DFT results

formula; space group; theory; result
HoAgSe2; P212121; r²SCAN; "C44 29.5 GPa; C55 29.0 GPa; C66 23.3 GPa"
SrCu₂Al₂; P4/nmm; r²SCAN; "4d-projected local density of states at the Fermi level per eV per strontium atom 0.62; 3d-projected local density of states at the Fermi level per eV per copper atom 0.10; 3p-projected local density of states at the Fermi level per eV per aluminum atom 0.63"
Rb₅KCl₆; C2/m; r2SCAN+rVV10; "electric field gradient (EFG) V_zz at potassium nuclei -0.049 ×10²¹ V/m²; asymmetry parameter η of the K EFG tensor 0.34; magnitude of the K quadrupole coupling constant 0.071 MHz; highest zero-field quadrupole resonance frequency of the K nuclei 0.036 MHz"
Ba₂BeO₃; Cmce; r2SCAN shifted to the HSE06 gap; "static index of refraction (electronic only) 1.93; high-frequency dielectric constant 3.71; n at 589 nm 1.96; Δn (long-wavelength limit) 0.026; birefringence at a wavelength of 589 nm 0.030; ν_d 36"
V₄Fe₃Ru; P4/mmm; r²SCAN; "volume dependence of the magnetic moment, ∂ln m/∂ln V 3.89; bulk modulus 155 GPa"
Zr₃Zn₄In₂; C2/m; r²SCAN; "C44 79.6 GPa; C55 58.5 GPa; C66 79.4 GPa; C15 -7.5 GPa; C25 4.5 GPa; C35 -13.9 GPa"
BaInF₅; P2₁2₁2₁; r²SCAN; "⟨V_Bader⟩(Ba) 22.4 Å^3; ⟨V_Bader⟩(In) 10.9 Å^3; ⟨V_Bader⟩(F) 13.3 Å^3"
ScAgAu₂Ga₂; P-3m1; r²SCAN; "modulus of elasticity in shear 31.7 GPa; Young modulus 86.4 GPa; Poisson ratio (ν) 0.36; theoretical density 10.7 g/cm^3; bulk modulus 98.2 GPa; elastic anisotropy (universal index) 0.80"
Pd₂PTe₂; P6₃/mmc; HSE06; calculated bandgap 0.00 eV
Sr₃Cd₈Ge₄; I4/mmm; r²SCAN; "ω_p 3.91 eV; RMS Fermi velocity 8.17 ×10⁵ m/s; resistivity–mean free path product (ρλ) 27.5 ×10⁻¹⁶ Ω m²; minimum plasma frequency 1.79 eV; maximum plasma frequency 4.61 eV; resistivity–mean free path product along the best axis 19.9 ×10⁻¹⁶ Ω m²"
BaNiIrGa; R3m; r²SCAN; "nearest-neighbour Ir–Ga distance 2.49 angstrom; nearest-neighbour Ni–Ir distance 2.49 angstrom; nearest-neighbour Ba–Ni distance 3.17 angstrom"
La₃Au₇Si₄; C2/m; r²SCAN; "⟨V_Bader⟩(La) 20.5 Å^3; ⟨V_Bader⟩(Au) 22.3 Å^3; ⟨V_Bader⟩(Si) 16.4 Å^3"
Ti₂ZnIn; P4/mmm; r²SCAN; "per-atom electron population of the occupied Ti(3d) states 3.0; Ti 3d-band center vs. E_F (occupied states) -1.58 eV; per-atom electron population of the occupied Zn(3d) states 9.9; Zn 3d-band center vs. E_F (occupied states) -7.32 eV; per-atom electron population of the occupied In(5s) states 1.3; In 5s-band center vs. E_F (occupied states) -6.39 eV"
Ca₃Zn₈Ga; R3m; r²SCAN; "interband ε_2 at 0.5 eV 151; interband ε_2 at 0.75 eV 89; interband ε_2 at 1 eV 58; interband ε_2 at 1.25 eV 44; interband ε_2 at 1.5 eV 40; interband ε_2 at 2 eV 20"
YMgAl₃; Cmcm; r²SCAN; "reflectance (λ = 450 nm) 66 %; reflectance (λ = 550 nm) 63 %; reflectance (λ = 633 nm) 58 %; reflectance (λ = 650 nm) 58 %"
AcH₂F; P6₃/mmc; r2SCAN shifted to the HSE06 gap; "refractive index perpendicular to the c axis at 589 nm 1.97; refractive index n_c at 589 nm 2.13"